Pd<sub>3</sub>RhSc<sub>4</sub> in P4/mmm, tetragonal | LDA (remark: doubtful) | density of states within about 0.2 eV of the Fermi level 0.604 states/eV per atom
Rh<sub>3</sub>Ti in P6<sub>3</sub>/mmc, hexagonal | r2SCAN | density of states within about 0.2 eV of the Fermi level 0.767 states/eV per atom